atomic F adsorbed on α-quartz SiO2(0001) with 9.7 F per nm², coverage 0.70 per nm² by HSE06-D3//r²SCAN+rVV10 (remark: not checked against measurements; a bond of the surface opens) → E_ad (negative values indicate attraction to the surface) -0.68 eV, adsorption energy relative to ½ F2 0.09 eV
clean (110) surface of GaAs, reaction Hf(NMe2)4 → Hf(NMe2)3* + NMe2* (dissociative adsorption), 1.35 nm² cell by HSE06-D3(BJ)//r²SCAN+rVV10 (remark: r2SCAN+rVV10 missed its lab check on barriers; the saddle may be that of another motion) → ΔE‡ (from the adsorbed state) 0.86 eV, transition-state energy relative to the separated reactants -1.41 eV, reverse barrier 0.12 eV, overall kinetic barrier (largest cumulative energy climb between any state and a later one) 0.86 eV
gas-phase reaction Al(C2H5)2Cp → Al(C2H5)2 + Cp by rev-vdW-DF2//PBE0-D3(BJ) (remark: not checked against measurements) → reaction enthalpy Δ_rH at T = 298 K 314.8 kJ/mol
C54 TiSi2 (Fddd), In on Si's site by DFT-PBEsol (remark: not checked against measurements) → algebraically smallest eigenvalue of P_ij, the elastic dipole tensor (positive if the crystal expands) 8.3 eV, second-largest principal component of the elastic dipole tensor (positive if the defect expands the lattice) 10.4 eV, largest eigenvalue of the defect force-dipole tensor (positive when the defect expands the lattice) 11.7 eV